Computed values

Calculations on an extra Ni atom in amorphous ZrO2 (charge 0, mean over cells' lowest sites) with HSE06 on r²SCAN geometries (remark: not checked against measurements; a learned potential made the glass) yield a solution energy (against a free Ni atom) of -2.00 eV.

Calculations on one H2 molecule in HfAl2O5 in non-crystalline form (energetically preferred site in one glass model, centered 2.3 Å from the nearest atom of the unperturbed network, closest approach H–O at 2.27 Å) with r²SCAN+rVV10 (remark: not checked against measurements; a learned potential made the glass; for the intact gas, which may also react with the glass) yield a solution energy (from the free gas, negative if bound) of 0.24 eV and a zero-point correction to the solution energy of 0.18 eV.

Calculations on the lithium interstitial (Li_i) in B2Ti (space group P6/mmm, No. 191) with RPBE on r²SCAN geometries (remark: not checked against measurements; may not be converged with the cell's size) yield a solution energy (against bulk Li) of 6.27 eV.

Calculations on Cl trapped at a vacancy of Hf in HfN (space group Fm-3m) (Cl next to 6 N and 4 Hf, including the vacancy's formation, Cl taken from Cl2 gas, removed Hf referred to the pure element) with r²SCAN+rVV10 on rescaled r²SCAN geometries (remark: not checked against measurements) yield a solution energy (without zero-point energy) of 4.77 eV and a solution energy (with zero-point energy from r2SCAN) of 4.81 eV.

Calculations on the rhodium interstitial (Rh_i) in Si2Ta (space group P6222, No. 180) with DFT (r2SCAN) (remark: not checked against measurements) yield a solution energy (against bulk Rh) of 2.23 eV.

With DFT (r2SCAN), we obtain for P trapped at a vacancy of N in NTi2 (space group P42/mnm, No. 136) (P uptake from PH3 with H2 evolution, at a site bordered by 6 Ti, counting the cost of creating the vacancy by moving one N to its elemental phase) (remark: not checked against measurements) a solution energy (without zero-point energy) of 3.18 eV and a solution energy (with zero-point energy) of 3.02 eV.

Calculations on zirconium-site rhodium (Rh_Zr) in CZr (space group Fm-3m, No. 225) (chemical potentials bounded by the elemental phases or spontaneous vacancy formation, competing compounds not considered) with RPBE on r²SCAN geometries (remark: not checked against measurements) yield a solution energy (Zr-rich, Rh from bulk Rh) of 3.35 eV and a solution energy (C-rich, Rh from bulk Rh) of 2.48 eV.

Calculations on an added Ru atom in a-TiSi2O6 (charge +3, Fermi level at the gap centre, ⟨lowest-energy site⟩ averaged over the simulation cells) with r²SCAN+rVV10 on r²SCAN geometries (remark: not checked against measurements; a learned potential made the glass) yield a solution energy (against bulk Ru) of 3.19 eV and a solution energy (against a free Ru atom) of -3.48 eV.